Calculated properties

Calculations on MgHg₃Se₄ (Pmm2) with HSE06 (remark: doubtful: it includes the strain energy of another functional's geometry) yield an energy relative to the I-42m order of -1.006 meV/atom.
With HSE06, we obtain for Sc₄N₂Te₃ (Pnma) (-1.5% [100] uniaxial strain) a longest distance from Sc to its first shell of neighbours of 2.107 Å and a mean transverse strain of 0.421 %.
Calculations on AlTeS (P21/c) (+1.5% shear strain between [010] and [001]) with r²SCAN (remark: doubtful) yield a density of states within about 0.4 eV of the Fermi level of 0.197 states/eV per atom.
Calculations on Fe₆CN₂ (P-31m) (external pressure of 15 GPa) with GGA-PBEsol yield a volume of 8.6 Å³/atom.